Task: estimate the r2SCAN result for Nb on Zr's site in ZrO2 [P42/nmc] (remark: the spin is unsure; this charge state isn't settled).
Answer: Nb site-projected magnetic moment inside the PAW augmentation sphere, defect charge 0 0.77 μ_B and Nb site-projected magnetic moment inside the PAW augmentation sphere, defect charge -1 1.50 μ_B